Computed values

Crystal; Case; Method; Remark; Result
surface obtained by adding 8.5 F atoms per nm² to pristine Si(100) with tilted dimers in p(2×2) order; one impact of a neutral 25 eV Ar atom, normal incidence, impact parameter 0.78 Å to F (1.4 Å above the top) and 0.24 Å to Si (0.1 Å below the top), slab at 0 K; r2SCAN+rVV10 on r2SCAN geometries; "not checked against measurements; one trajectory, not a mean"; permanent energy change of the relaxed substrate and any sputtered or scattered species at rest, referenced to the unbombarded substrate and free projectile 6.50 eV
clean MgO(100) surface; one impact of a neutral 50 eV Ar atom, incident along the normal, on a line that passes 0.62 Å from O at the top and 1.48 Å from Mg at the top, slab at 0 K; RPBE on r2SCAN geometries; "not checked against measurements; one trajectory, not a mean"; permanent energy change of the relaxed substrate and any sputtered or scattered species at rest, referenced to the unbombarded substrate and free projectile 11.10 eV
rearranged form of amorphous Al2O3 with F; one impact of a neutral 15 eV Ar atom, incident along the normal, aimed at a point 0.1 Å from the highest Al atom, on a line that passes 0.84 Å from F 1.3 Å above the top and 0.10 Å from Al at the top, slab at 0 K; r2SCAN+rVV10 on r2SCAN geometries; "not checked against measurements; one trajectory, not a mean; a learned potential made the glass"; permanent energy change of the relaxed substrate and any sputtered or scattered species at rest, referenced to the unbombarded substrate and free projectile 1.34 eV
F- and NH-bearing β-Si3N4(0001) (6.0 and 6.0 per nm² respectively); one impact of a neutral 25 eV Ar atom, normal incidence, impact parameter 0.15 Å to H (0.7 Å above the top) and 0.52 Å to N (0.2 Å below the top), slab at 0 K; r2SCAN; "not checked against measurements; the slab is thin for this impact; one trajectory, not a mean"; permanent energy change of the relaxed substrate and any sputtered or scattered species at rest, referenced to the unbombarded substrate and free projectile 2.10 eV
amorphous SiO2 with 1.4 free OH groups per nm²; one impact of a neutral 50 eV Ar atom, incident along the normal, aimed at a point 0.1 Å from the highest Si atom, on a line that passes 1.28 Å from O at the top and 1.96 Å from H 0.1 Å above the top, slab at 0 K; r2SCAN+rVV10 on r2SCAN geometries; "not checked against measurements; the slab is thin for this impact; one trajectory, not a mean; a learned potential made the glass"; permanent energy change of the relaxed substrate and any sputtered or scattered species at rest, referenced to the unbombarded substrate and free projectile 4.80 eV
single free-standing layer of hexagonal BN; one impact of a neutral 25 eV F atom, incident along the normal, on a line that passes 0.71 Å from B at the top and 0.73 Å from N at the top, slab at 0 K; PBEsol on r2SCAN geometries; "not checked against measurements; one trajectory, not a mean"; lasting energy change of the relaxed slab holding the F and whatever left it, at rest, relative to the untouched slab and the free projectile -2.10 eV